{"formula": "β-trisilicon tetranitride", "case": "C–O defect pair (C(Si)–O(N)), charge 0, spin 1/2, on the N site with 3 Si at a mean 1.73 Å, about Cs symmetry, nucleus: N with 1 C at 1.44 Å and 2 Si at 1.77 Å, 1.44 Å from the atom with the most spin", "xc": "HSE06", "smallest-magnitude principal value of the ¹⁴N hyperfine tensor [MHz]": 4.54, "principal component of A(¹⁴N) with the second-largest magnitude [MHz]": -6.97, "largest-magnitude principal value of the ¹⁴N hyperfine tensor [MHz]": -7.29, "part of the ¹⁴N hyperfine constant a_iso due to core-electron spin polarization [MHz]": -2.69}
{"formula": "gaseous Mo(CO)4(PMe3)", "case": "name: tetracarbonyl(trimethylphosphine)molybdenum", "xc": "ωB97M-V without VV10//ωB97X-D3(BJ)", "magnitude of the dipole moment [D]": 6.13}